DFT results

Within optB88-vdW//r2SCAN+rVV10, the reaction MoO2Cl2 → MoO2Cl2* (in which the surface's O-Si bond parts) at a full inhibitor layer of aniline (bound by aniline → C6H6N* + H*; 1.4 per nm²), less one molecule per cell, on dried amorphous SiO2, with strained, exposed Si and 1.4 free OH per nm² (1.45 nm² cell) (remark: not checked against measurements; an unconfirmed saddle; one patch of a glass that a learned potential made; the slab has a lower form) is found to have a saddle-point energy relative to the isolated reactants of -0.59 eV and a ΔE‡ (from the adsorbed state) of 0.32 eV.